Crystal	Space group	Functional	Shear modulus (Hill average) [GPa]	Young's modulus (Hill average) [GPa]	Elastic constant C11 [GPa]	Elastic constant C12 [GPa]	Elastic constant C13 [GPa]
CaAg₂GeO₄	I4̄2m	DFT (LDA)	10.35	30.08	131.4	109.2	98.53